crystal & symmetry & theory & result \\
\hline
orthorhombic YPd$_{6}$Cu$_{6}$ & Immm & r²SCAN & Y 4d projected DOS at the Fermi level (states/eV per Y atom) 0.31; Pd 4d projected DOS at the Fermi level (states/eV per Pd atom) 0.23; Cu 3d projected DOS at the Fermi level (states/eV per Cu atom) 0.11 \\
orthorhombic CaSb$_{2}$ & Cmcm & r2SCAN+rVV10 & Ca 3d projected DOS at the Fermi level (states/eV per Ca atom) 0.11; Sb 5s projected DOS at the Fermi level (states/eV per Sb atom) 0.020; Sb 5p projected DOS at the Fermi level (states/eV per Sb atom) 0.25 \\
orthorhombic As₂FeV & No. 31 & r²SCAN & V 3d projected DOS at the Fermi level (states/eV per V atom) 0.28; Fe 3d projected DOS at the Fermi level (states/eV per Fe atom) 0.52; As 4s projected DOS at the Fermi level (states/eV per As atom) 0.008; As 4p projected DOS at the Fermi level (states/eV per As atom) 0.067 \\
trigonal Cr$_{2}$C & P-3m1 & r²SCAN & Cr 3d projected DOS at the Fermi level (states/eV per Cr atom) 0.99; C 2p projected DOS at the Fermi level (states/eV per C atom) 0.11 \\
monoclinic RhV$_{3}$S$_{8}$ & C2 & r2SCAN+rVV10 & Rh 4d projected DOS at the Fermi level (states/eV per Rh atom) 0.006; V 3d projected DOS at the Fermi level (states/eV per V atom) 0.057; S 3p projected DOS at the Fermi level (states/eV per S atom) 0.012 \\
Sc3Ru3AlGe2 & P-62m & r²SCAN & Sc 3d projected DOS at the Fermi level (states/eV per Sc atom) 0.41; Ru 4d projected DOS at the Fermi level (states/eV per Ru atom) 0.41; Al 3p projected DOS at the Fermi level (states/eV per Al atom) 0.30; Ge 4s projected DOS at the Fermi level (states/eV per Ge atom) 0.005; Ge 4p projected DOS at the Fermi level (states/eV per Ge atom) 0.30 \\
tetragonal La$_{2}$NiAl$_{7}$ & I4$_{1}$md & r²SCAN & La 5d projected DOS at the Fermi level (states/eV per La atom) 0.31; La 4f projected DOS at the Fermi level (states/eV per La atom) 0.060; Ni 3d projected DOS at the Fermi level (states/eV per Ni atom) 0.18; Al 3p projected DOS at the Fermi level (states/eV per Al atom) 0.12 \\
orthorhombic CaBiCr$_{2}$O$_{8}$ & F222 & r2SCAN+U & Ca 3d projected DOS at the Fermi level (states/eV per Ca atom) 0.030; Bi 6s projected DOS at the Fermi level (states/eV per Bi atom) 0.005; Bi 6p projected DOS at the Fermi level (states/eV per Bi atom) 0.053; Cr 3d projected DOS at the Fermi level (states/eV per Cr atom) 0.43; O 2p projected DOS at the Fermi level (states/eV per O atom) 0.084 \\
trigonal Sc$_{2}$Ir$_{3}$Zn & P-3m1 & r²SCAN & Sc 3d projected DOS at the Fermi level (states/eV per Sc atom) 0.24; Ir 5d projected DOS at the Fermi level (states/eV per Ir atom) 0.23; Zn 3d projected DOS at the Fermi level (states/eV per Zn atom) 0.013 \\
tetragonal Sr$_{4}$ZnGa & P4/mmm & r2SCAN+rVV10 & Sr 4d projected DOS at the Fermi level (states/eV per Sr atom) 0.55; Zn 3d projected DOS at the Fermi level (states/eV per Zn atom) 0.005; Ga 4s projected DOS at the Fermi level (states/eV per Ga atom) 0.039; Ga 4p projected DOS at the Fermi level (states/eV per Ga atom) 0.64 \\
Ir2InAl & P4/mmm & r²SCAN & Ir 5d projected DOS at the Fermi level (states/eV per Ir atom) 0.43; In 5s projected DOS at the Fermi level (states/eV per In atom) 0.015; In 5p projected DOS at the Fermi level (states/eV per In atom) 0.13; Al 3p projected DOS at the Fermi level (states/eV per Al atom) 0.098 \\
orthorhombic La$_{3}$SnSb & Cmmm & r2SCAN+rVV10 & La 5d projected DOS at the Fermi level (states/eV per La atom) 0.45; La 4f projected DOS at the Fermi level (states/eV per La atom) 0.031; Sn 5s projected DOS at the Fermi level (states/eV per Sn atom) 0.004; Sn 5p projected DOS at the Fermi level (states/eV per Sn atom) 0.12; Sb 5s projected DOS at the Fermi level (states/eV per Sb atom) 0.004; Sb 5p projected DOS at the Fermi level (states/eV per Sb atom) 0.038 \\
orthorhombic CoIr & Pmma & r²SCAN & Co 3d projected DOS at the Fermi level (states/eV per Co atom) 0.91; Ir 5d projected DOS at the Fermi level (states/eV per Ir atom) 0.82 \\
orthorhombic LaZn$_{2}$Ga$_{5}$ & Immm & r²SCAN & La 5d projected DOS at the Fermi level (states/eV per La atom) 0.56; La 4f projected DOS at the Fermi level (states/eV per La atom) 0.14; Zn 3d projected DOS at the Fermi level (states/eV per Zn atom) 0.011; Ga 4s projected DOS at the Fermi level (states/eV per Ga atom) 0.095; Ga 4p projected DOS at the Fermi level (states/eV per Ga atom) 0.19 \\
tetragonal ScTiRh & P4/nmm & r²SCAN & Sc 3d projected DOS at the Fermi level (states/eV per Sc atom) 0.40; Ti 3d projected DOS at the Fermi level (states/eV per Ti atom) 0.69; Rh 4d projected DOS at the Fermi level (states/eV per Rh atom) 0.23 \\
orthorhombic BaOs$_{2}$Si$_{2}$ & Fddd & r²SCAN & Ba 5d projected DOS at the Fermi level (states/eV per Ba atom) 0.15; Os 5d projected DOS at the Fermi level (states/eV per Os atom) 0.36; Si 3p projected DOS at the Fermi level (states/eV per Si atom) 0.12 \\
orthorhombic Nb$_{3}$SiB & Cmcm & r²SCAN & Nb 4d projected DOS at the Fermi level (states/eV per Nb atom) 0.43; Si 3p projected DOS at the Fermi level (states/eV per Si atom) 0.053; B 2p projected DOS at the Fermi level (states/eV per B atom) 0.12 \\
rhombohedral Bi$_{3}$MnSe$_{6}$ & R3 & r2SCAN+rVV10 & Bi 6s projected DOS at the Fermi level (states/eV per Bi atom) 0.042; Bi 6p projected DOS at the Fermi level (states/eV per Bi atom) 0.053; Mn 3d projected DOS at the Fermi level (states/eV per Mn atom) 0.50; Se 4p projected DOS at the Fermi level (states/eV per Se atom) 0.38 \\
Cu3Au4Al2 & C2/m & r²SCAN & Cu 3d projected DOS at the Fermi level (states/eV per Cu atom) 0.091; Au 5d projected DOS at the Fermi level (states/eV per Au atom) 0.089; Al 3p projected DOS at the Fermi level (states/eV per Al atom) 0.40 \\
monoclinic Ca$_{6}$Mg$_{3}$Al & P2$_{1}$/m & r²SCAN & Ca 3d projected DOS at the Fermi level (states/eV per Ca atom) 0.68; Al 3p projected DOS at the Fermi level (states/eV per Al atom) 0.73 \\
monoclinic Sr$_{8}$PdAg$_{2}$ & C2/m & r²SCAN & Sr 4d projected DOS at the Fermi level (states/eV per Sr atom) 0.69; Pd 4d projected DOS at the Fermi level (states/eV per Pd atom) 0.046; Ag 4d projected DOS at the Fermi level (states/eV per Ag atom) 0.022 \\
Ca2Ni3CuAs4 & P-4m2 & r²SCAN & Ca 3d projected DOS at the Fermi level (states/eV per Ca atom) 0.16; Ni 3d projected DOS at the Fermi level (states/eV per Ni atom) 0.50; Cu 3d projected DOS at the Fermi level (states/eV per Cu atom) 0.13; As 4s projected DOS at the Fermi level (states/eV per As atom) 0.031; As 4p projected DOS at the Fermi level (states/eV per As atom) 0.30 \\
Nb8Ru & I4/mmm & r²SCAN & Nb 4d projected DOS at the Fermi level (states/eV per Nb atom) 0.83; Ru 4d projected DOS at the Fermi level (states/eV per Ru atom) 0.36 \\
trigonal GaCr$_{3}$S$_{6}$ & P3m1 & r²SCAN & Ga 4s projected DOS at the Fermi level (states/eV per Ga atom) 0.004; Ga 4p projected DOS at the Fermi level (states/eV per Ga atom) 0.003; Cr 3d projected DOS at the Fermi level (states/eV per Cr atom) 0.10; S 3p projected DOS at the Fermi level (states/eV per S atom) 0.048 \\
tetragonal YZr$_{2}$Rh$_{2}$ & I4/mmm & r²SCAN & Y 4d projected DOS at the Fermi level (states/eV per Y atom) 0.86; Zr 4d projected DOS at the Fermi level (states/eV per Zr atom) 0.83; Rh 4d projected DOS at the Fermi level (states/eV per Rh atom) 0.20 \\
rhombohedral Y$_{4}$Te$_{3}$S & R-3m & r2SCAN+rVV10 & Y 4d projected DOS at the Fermi level (states/eV per Y atom) 0.65; Te 5s projected DOS at the Fermi level (states/eV per Te atom) 0.006; Te 5p projected DOS at the Fermi level (states/eV per Te atom) 0.065; S 3p projected DOS at the Fermi level (states/eV per S atom) 0.029 \\
monoclinic PdPt$_{2}$Te$_{4}$ & C2/m & r²SCAN & Pd 4d projected DOS at the Fermi level (states/eV per Pd atom) 0.22; Pt 5d projected DOS at the Fermi level (states/eV per Pt atom) 0.27; Te 5s projected DOS at the Fermi level (states/eV per Te atom) 0.035; Te 5p projected DOS at the Fermi level (states/eV per Te atom) 0.36 \\
hexagonal Ir$_{2}$Al$_{5}$ & P6$_{3}$/mmc & r²SCAN & Ir 5d projected DOS at the Fermi level (states/eV per Ir atom) 0.093; Al 3p projected DOS at the Fermi level (states/eV per Al atom) 0.063 \\
orthorhombic Nb$_{5}$Rh$_{6}$Au & Immm & r²SCAN & Nb 4d projected DOS at the Fermi level (states/eV per Nb atom) 0.84; Rh 4d projected DOS at the Fermi level (states/eV per Rh atom) 0.48; Au 5d projected DOS at the Fermi level (states/eV per Au atom) 0.19 \\
monoclinic Sc$_{4}$CoSn & C2/c & r²SCAN & Sc 3d projected DOS at the Fermi level (states/eV per Sc atom) 0.65; Co 3d projected DOS at the Fermi level (states/eV per Co atom) 0.20; Sn 5s projected DOS at the Fermi level (states/eV per Sn atom) 0.017; Sn 5p projected DOS at the Fermi level (states/eV per Sn atom) 0.22 \\
Rh4Al21 & Cmce & r²SCAN & Rh 4d projected DOS at the Fermi level (states/eV per Rh atom) 0.13; Al 3p projected DOS at the Fermi level (states/eV per Al atom) 0.16 \\
Y7Mg & Fm-3m & r²SCAN & Y 4d projected DOS at the Fermi level (states/eV per Y atom) 1.28 \\